Formula	System	Method	Remark	Ground-state spin multiplicity
gaseous VBr3⁻	anion of: vanadium tribromide	ωB97M-V//ωB97X-D3(BJ)	-	4
gaseous Mo(CH2CHCH2)Cp(CO)2	-	ωB97M-V//PBE0-D3(BJ)	-	1
gaseous Hf(EtCp)⁺	cation of: (ethylcyclopentadienyl)hafnium	ωB97M-V//ωB97X-D3(BJ)	a ground state's spin is unsure; spin-contaminated	1
gaseous CoF2Cl⁻	anion of: chlorodifluorocobalt	ωB97M-V//ωB97X-D3(BJ)	-	4
gaseous Rh(SiCl3)Cl2	-	ωB97M-V//ωB97X-D3(BJ)	a ground state's spin is unsure	1
gaseous LuH2⁻	anion of: lutetium dihydride	ωB97M-V//ωB97X-D3(BJ)	-	1
gaseous MoI3	name: molybdenum triiodide	ωB97M-V//ωB97X-D3(BJ)	-	4
gaseous Ta(NEtMe)	name: (ethylmethylamido)tantalum	ωB97M-V//ωB97X-D3(BJ)	-	3
gaseous RuHF⁺	cation of: fluorohydridoruthenium	ωB97M-V//ωB97X-D3(BJ)	-	4
gaseous RhMeCl2⁻	anion of: dichloro(methyl)rhodium	ωB97M-V//ωB97X-D3(BJ)	-	2
gaseous VF4⁻	anion of: vanadium tetrafluoride	ωB97M-V//ωB97X-D3(BJ)	-	3
gaseous ZrCl2(NMe2)⁻	anion of: dichloro(dimethylamido)zirconium	ωB97M-V//ωB97X-D3(BJ)	-	1